[r2SCAN+rVV10] TlYTe₂ (R3̄m, No. 166): mean Bader basin volume (Tl) = 31.9 Å³, mean Bader basin volume (Y) = 16.6 Å³, mean Bader basin volume (Te) = 44.0 Å³
[r²SCAN] alpha-CdUO₄: mean Bader basin volume (Cd) = 13.9 Å³, mean Bader basin volume (U) = 13.6 Å³, mean Bader basin volume (O) = 12.0 Å³
[r²SCAN] Nb₄Ir₅Ga (Pmmm, No. 47): mean Bader basin volume (Nb) = 12.5 Å³, mean Bader basin volume (Ir) = 18.8 Å³, mean Bader basin volume (Ga) = 11.6 Å³
[r²SCAN] Ca2YSbO6 (R3): mean Bader basin volume (Ca) = 12.3 Å³, mean Bader basin volume (Y) = 12.2 Å³, mean Bader basin volume (Sb) = 9.0 Å³, mean Bader basin volume (O) = 14.8 Å³
[r²SCAN] La₂Pd₂SiAs (P6̄m2, No. 187): mean Bader basin volume (La) = 21.8 Å³, mean Bader basin volume (Pd) = 22.7 Å³, mean Bader basin volume (Si) = 22.5 Å³, mean Bader basin volume (As) = 23.9 Å³
[r²SCAN] Sc₆FeP₂ (Pmc2₁, No. 26): mean Bader basin volume (Sc) = 13.1 Å³, mean Bader basin volume (Fe) = 33.5 Å³, mean Bader basin volume (P) = 29.7 Å³
[r²SCAN] Zr₂NiRh₅ (Pbam, No. 55): mean Bader basin volume (Zr) = 11.7 Å³, mean Bader basin volume (Ni) = 12.7 Å³, mean Bader basin volume (Rh) = 16.5 Å³
[r2SCAN+rVV10] C₂₀H₃₁N₈O₁₁V₃Zn₂ (P1, No. 1): mean Bader basin volume (Zn) = 10.9 Å³, mean Bader basin volume (V) = 7.8 Å³, mean Bader basin volume (C) = 9.0 Å³, mean Bader basin volume (O) = 18.5 Å³, mean Bader basin volume (N) = 11.7 Å³, mean Bader basin volume (H) = 5.8 Å³
[r²SCAN] TiNi₉Si₂ (P4/mmm, No. 123): mean Bader basin volume (Ti) = 8.7 Å³, mean Bader basin volume (Ni) = 10.9 Å³, mean Bader basin volume (Si) = 10.9 Å³
[r2SCAN+U] Cr₃B₇O₁₃Cl (F4̄3c, No. 219): mean Bader basin volume (Cr) = 11.6 Å³, mean Bader basin volume (B) = 1.1 Å³, mean Bader basin volume (O) = 11.6 Å³, mean Bader basin volume (Cl) = 28.8 Å³
[r²SCAN] Zr₃O (P6₃22, No. 182): mean Bader basin volume (Zr) = 20.5 Å³, mean Bader basin volume (O) = 10.3 Å³
[r2SCAN+rVV10] SrLa2As2 (P4/mbm): mean Bader basin volume (Sr) = 24.6 Å³, mean Bader basin volume (La) = 26.2 Å³, mean Bader basin volume (As) = 33.8 Å³